{"compound": "(100) Gd2CuO4 surface", "space_group": "No. 139", "system": "3.9 Å film", "method": "PBEsol+DMFT", "highest long-lived on-site d-electron moment in the paramagnetic (PM) phase [μB]": 0.079, "highest instantaneous on-site magnetic moment of the d electrons [μB]": 0.626, "quasiparticle mass enhancement": 1.146}
{"compound": "(110) Sc3Pd2Cu surface", "space_group": "No. 123", "system": "9.2 Å film", "method": "r²SCAN+D3(BJ)", "γ_surf [J/m2]": 1.64}
{"compound": "Ca2RuH6", "space_group": "Fm-3m", "method": "HSE12s", "calculated minimum direct energy gap [eV]": 4.167}
{"compound": "Y2Ir3NiAl4", "space_group": "No. 115", "system": "neutral Ni_i defect, 30-atom cell", "method": "r²SCAN+rVV10", "density of states N(E) averaged over approximately EF ± 0.4 eV [states/eV per atom]": 0.499}
{"compound": "B2 TiRu", "system": "Rh_Ru defect, 1 in 16", "method": "r2SCAN", "ΔE_sub [eV]": -0.02}
{"compound": "inverse Heusler Mn2FeAl", "space_group": "F-43m", "system": "(110) surface, 4.0 Å film", "method": "PBEsol", "remark": "doubtful", "net spin moment [μB/atom]": 0.58}
{"compound": "Zn2VO4", "space_group": "No. 74", "system": "Al_Zn defect (6-fold site), 1 in 8", "method": "HSE06", "remark": "doubtful", "calculated largest energy gap near the Fermi level [eV]": 1.591}
{"compound": "Ti2NbPt3", "space_group": "Imma", "method": "r2SCAN", "calculated Eg [eV]": 0.00}
{"compound": "Z phase (NbCrN)", "system": "Pb_Nb defect, 1 in 8", "method": "r²SCAN+SOC", "ΔE_sub [eV]": 6.93}
{"compound": "Cd4Zn4Se7Te", "space_group": "No. 25", "method": "PBEsol", "calculated largest energy gap near the Fermi level [eV]": 0.566, "calculated energy gap between occupied and unoccupied states [eV]": 0.566}
{"compound": "CsRbNbCl4Br2", "space_group": "I-4m2", "method": "PBEsol", "vL (polycrystal) [km s⁻¹]": 2.406, "shear sound speed (polycrystalline) [km s⁻¹]": 1.346, "elastic Debye temperature θD [K]": 143.7}
{"compound": "CsMg4As3", "space_group": "P4/mmm", "system": "Ge substituting for As (8-fold site), 1 in 12", "method": "HSE06", "calculated largest energy gap near the Fermi level [eV]": 1.716, "calculated energy gap between occupied and unoccupied states [eV]": 0.000}